germanium-doped wurtzite Al0.75Sc0.25N (12.5% of the cation sites) with 4.17% compensating cation vacancies, stress-free, one quasi-random Al28Sc12Ge6N48 cell, uniform polarization reversal through the layered hexagonal structure by r²SCAN+rVV10 → mean travel of the anions relative to the cations 1.055 Å, effective charge of an anion over its travel -3.03 e